Simulation summary

Compound & System & Functional & Remark & Result \\
\hline
silicon nitride wet-etch step in which H2O cleaves the Si-N bond of the model cluster SiF3-N(SiH3)2 in aqueous solution & 1 further explicit water, in pure water, associative path & ωB97M-V/C-PCM//B3LYP-D4 & this method missed its lab check; the change with temperature is unreliable; ωB97M-V's Si-N barriers are far below those from measured etch rates & log10 of the per-bond transition state theory rate in s⁻¹ at 80 °C in pure H2O 0.6; log10 of the per-bond transition state theory rate in s⁻¹ at 160 °C in pure H2O 1.3 \\
breaking of the Si-N bond of Si(OSiH3)2(NH2)-NHSiH3 by HF together with H3PO4 in water (silicon oxynitride cluster model) & 3 further explicit waters, etchant at 1 mol/L, its parts already together, associative path & LC-ωPBE-D3(BJ)/SMD//B3LYP-D4 & this method missed its lab check; the change with temperature is unreliable; probably overstates the barrier, as another protonated group would leave first; ωB97M-V's Si-N barriers are far below those from measured etch rates & per-bond log10 TST rate (rate in s⁻¹) for 1 M preassociated etchant at T = 80 °C 1.1; per-bond log10 TST rate (rate in s⁻¹) for 1 M preassociated etchant at T = 160 °C 3.5 \\
reaction of aqueous H3PO4 with the B(NH2)2–NHB(NH2)2 cluster (BN model) breaking the B–N bond & 3 further explicit waters, etchant at 1 mol/L, associative path & LC-ωPBE-D3(BJ)/SMD//B3LYP-D4 & this method missed its lab check; the change with temperature is unreliable; probably overstates the barrier, as another protonated group would leave first & base-10 logarithm of the per-bond Eyring rate in s⁻¹ at 80 °C and an etchant concentration of 1 mol L⁻¹ 4.4; base-10 logarithm of the per-bond Eyring rate in s⁻¹ at 160 °C and an etchant concentration of 1 mol L⁻¹ 6.0 \\
Si(OH)2F-GeH3 + HO2⁻ reaction in aqueous solution (Si–Ge bond oxidation, SiGe cluster model) & 3 further explicit waters, etchant at 1 mol/L, multistep oxidation & PBE0-D3(BJ)/SMD//B3LYP-D4 & this method missed its lab check; the change with temperature is unreliable; the vibrations don't confirm a saddle; ωB97M-V's barriers for Ge and SiGe are far above those from measured etch rates & base-10 logarithm of the per-bond Eyring rate in s⁻¹ at 80 °C and an etchant concentration of 1 mol L⁻¹ 7.4 \\
BN cluster model B(NH2)2–NHB(NH2)2 undergoing B–N bond cleavage by HF with H3O⁺ (aq) & 3 further explicit waters, etchant at 1 mol/L, its parts already together, associative path & PBE0-D3(BJ)/SMD//B3LYP-D4 & this method missed its lab check; the change with temperature is unreliable; probably overstates the barrier, as another protonated group would leave first & per-bond log10 TST rate (rate in s⁻¹) for 1 M preassociated etchant at T = 80 °C 1.2 \\
the aqueous oxidation of the Si-H bond of SiH(SiH3)2-H (a cluster model of silicon) by HOCl & 3 further explicit waters, etchant at 1 mol/L, one-step oxidation & r2SCAN-D4/SMD//B3LYP-D4 & this method missed its lab check; the change with temperature is unreliable; only the oxidant's O transfer was searched, and its Cl transfer may be much faster & base-10 logarithm of the per-bond Eyring rate in s⁻¹ at 80 °C and an etchant concentration of 1 mol L⁻¹ -0.5 \\
Si-N bond breaking by H2O, with assistance from NH3, in the water-solvated Si(CH2SiH3)(OH)2-NHSiH3 cluster model of SiCN & 3 further explicit waters, etchant at 1 mol/L, associative path & LC-ωPBE-D3(BJ)/SMD//B3LYP-D4 & this method missed its lab check; the change with temperature is unreliable; ωB97M-V's Si-N barriers are far below those from measured etch rates & base-10 logarithm of the per-bond Eyring rate in s⁻¹ at 80 °C and an etchant concentration of 1 mol L⁻¹ 0.4 \\
attack of H3PO4(aq) that breaks the Si–N bond of Si(OH)3-NH2 (a cluster representing silicon nitride) & 6 further explicit waters, etchant at 1 mol/L, associative path & r2SCAN-D4/SMD//B3LYP-D4 & this method missed its lab check; the change with temperature is unreliable; ωB97M-V's Si-N barriers are far below those from measured etch rates & base-10 logarithm of the per-bond Eyring rate in s⁻¹ at 80 °C and an etchant concentration of 1 mol L⁻¹ 8.6; base-10 logarithm of the per-bond Eyring rate in s⁻¹ at 160 °C and an etchant concentration of 1 mol L⁻¹ 9.5 \\
aqueous oxidation of the SiF2-Si back bond at an edge site of an H-capped Si10 cluster modelling silicon (100), by H2O2 with HCl & 3 further explicit waters, etchant at 1 mol/L, its parts already together, multistep oxidation & r2SCAN-D4/SMD//B3LYP-D4 & this method missed its lab check; the change with temperature is unreliable & per-bond log10 TST rate (rate in s⁻¹) for 1 M preassociated etchant at T = 80 °C 3.1 \\
the aqueous cleavage of the Si-Ge bond of Si(GeH3)2(OH)-GeH3 (a cluster model of SiGe) by water (helped by H3PO4) & 3 further explicit waters, etchant at 1 mol/L, direct path with no adduct & LC-ωPBE-D3(BJ)/SMD//B3LYP-D4 & this method missed its lab check; the change with temperature is unreliable; ωB97M-V's barriers for Ge and SiGe are far above those from measured etch rates & base-10 logarithm of the per-bond Eyring rate in s⁻¹ at 80 °C and an etchant concentration of 1 mol L⁻¹ -5.4; base-10 logarithm of the per-bond Eyring rate in s⁻¹ at 160 °C and an etchant concentration of 1 mol L⁻¹ -4.1 \\
Si(CH2SiH3)(OH)2-NHSiH3 + OH⁻ + N(CH3)4⁺ reaction (aqueous, Si-N cleavage, SiCN cluster model) & 3 further explicit waters, etchant at 1 mol/L, its parts already together, associative path & PBE0-D3(BJ)/SMD//B3LYP-D4 & this method missed its lab check; the change with temperature is unreliable; ωB97M-V's Si-N barriers are far below those from measured etch rates & per-bond log10 TST rate (rate in s⁻¹) for 1 M preassociated etchant at T = 80 °C 2.1 \\
wet-etch step in which aqueous F⁻ breaks the Zr-O bond of the ZrO2 cluster model Zr(OH)F2-OZr(OH)3 & 3 further explicit waters, etchant at 1 mol/L, a path on which the metal first binds the new group & PBE0-D3(BJ)/SMD//B3LYP-D4 & this method missed its lab check; the change with temperature is unreliable; the metal has fewer neighbors than in many solids, so may react far more easily than its film; the metal may hold too few waters; ωB97M-V's barriers on metals are below measured ones; forms with a further bridge, which can be much lower, were left out & base-10 logarithm of the per-bond Eyring rate in s⁻¹ at 80 °C and an etchant concentration of 1 mol L⁻¹ 4.1 \\
attack of aqueous HF2⁻, accompanied by NH4⁺, that breaks the Ge–Ge bond of the Ge cluster model GeH(OH)2-GeH3 & 3 further explicit waters, etchant at 1 mol/L, its parts already together, associative path & LC-ωPBE-D3(BJ)/SMD//B3LYP-D4 & this method missed its lab check; the change with temperature is unreliable; ωB97M-V's barriers for Ge and SiGe are far above those from measured etch rates & per-bond log10 TST rate (rate in s⁻¹) for 1 M preassociated etchant at T = 80 °C -11.2 \\
aqueous-phase reaction of H2O with GeH2(GeH3)-GeH3 (Ge cluster model) that breaks the Ge-Ge bond & 2 further explicit waters, in pure water, direct path with no adduct & r2SCAN-D4/SMD//B3LYP-D4 & this method missed its lab check; the change with temperature is unreliable; ωB97M-V's barriers for Ge and SiGe are far above those from measured etch rates & log10 of the per-bond transition state theory rate in s⁻¹ at 80 °C in pure H2O -13.3; log10 of the per-bond transition state theory rate in s⁻¹ at 160 °C in pure H2O -9.9 \\
breaking of the Ge-Si bond in a cluster model of SiGe, Ge(SiH3)(OH)2-SiH3, on reaction with OH⁻ in the aqueous phase & no further explicit waters, etchant at 1 mol/L, associative path & PBE0-D3(BJ)/SMD//B3LYP-D4 & this method missed its lab check; the change with temperature is unreliable; with so few waters the barrier may be far off; ωB97M-V's barriers for Ge and SiGe are far above those from measured etch rates & base-10 logarithm of the per-bond Eyring rate in s⁻¹ at 80 °C and an etchant concentration of 1 mol L⁻¹ 4.9 \\
silicon nitride wet-etch step in which aqueous H3O⁺ breaks the Si-N bond of the model cluster SiF3-NHSi(NH2)3 by acid hydrolysis & 3 further explicit waters, etchant at 1 mol/L, associative path & PBE0-D3(BJ)/SMD//B3LYP-D4 & this method missed its lab check; the change with temperature is unreliable; ωB97M-V's Si-N barriers are far below those from measured etch rates & base-10 logarithm of the per-bond Eyring rate in s⁻¹ at 80 °C and an etchant concentration of 1 mol L⁻¹ 9.0; base-10 logarithm of the per-bond Eyring rate in s⁻¹ at 160 °C and an etchant concentration of 1 mol L⁻¹ 9.6 \\